First-principles data

Crystal  System  Functional  Remark  Barrier to jump into a neighbouring Ti vacancy [eV]
magnesium in place of an titanium atom in amorphous Ti42Si8N50  mean over sites  RPBE on r2SCAN geometries  not checked against measurements; a learned potential made the glass; some hops don't start from their lowest state; sites were chosen for an easy hop of the host's atom  0.46